Calculated properties

PBE0-D3(BJ) predicts that gaseous WO(OEt)4 has a shortest W-O bond length (center to ligand) of 1.693 Å, a r$_{max}$(W–O), central atom to ligand of 1.907 Å, a central W atomic charge from intrinsic atomic orbitals of 1.99 e and a QTAIM charge on the central W of 3.08 e.
ωB97X-D3(BJ) gives gaseous WOCl4(OH2)⁺ (doublet, cation of: aquatetrachlorooxotungsten) a shortest W–O bond length (central atom to ligand) of 1.654 Å, a max. central atom-ligand distance d(W-O) of 2.359 Å, a shortest W–Cl bond length (central atom to ligand) of 2.214 Å, a max. central atom-ligand distance d(W-Cl) of 2.412 Å, a minimum bond angle θ(Cl–W–Cl) of 63 ° and a max. bond angle Cl-W-Cl of 153 °.
PBE0-D3(BJ) predicts that gaseous W(OtBu)5 has a shortest W-O bond length (center to ligand) of 1.827 Å, a r$_{max}$(W–O), central atom to ligand of 1.944 Å, a central W atomic charge from intrinsic atomic orbitals of 1.81 e and a QTAIM charge on the central W of 2.83 e.
PBE0-D3(BJ) predicts that gaseous WOCl4(OH2) has a shortest W-O bond length (center to ligand) of 1.665 Å, a r$_{max}$(W–O), central atom to ligand of 2.420 Å, a shortest W-Cl bond length (center to ligand) of 2.284 Å, a r$_{max}$(W–Cl), central atom to ligand of 2.315 Å, a central W atomic charge from intrinsic atomic orbitals of 1.55 e and a QTAIM charge on the central W of 2.73 e.
ωB97X-D3(BJ) gives gaseous WO2Cl2⁺ (doublet, cation of: dichlorodioxotungsten) a shortest W–O bond length (central atom to ligand) of 1.671 Å, a max. central atom-ligand distance d(W-O) of 1.815 Å, a centre-to-ligand W–Cl distance of 2.184 Å, a ∠Cl–W–Cl of 114 °, a min ∠Cl-W-O of 110 ° and a largest Cl–W–O bond angle of 112 °.